Computed values

1. monoclinic Ru5Rh7 (P2/m): r2SCAN meta-GGA lattice parameter a 5.367 Å, lattice parameter b 3.785 Å, c-axis lattice parameter 8.486 Å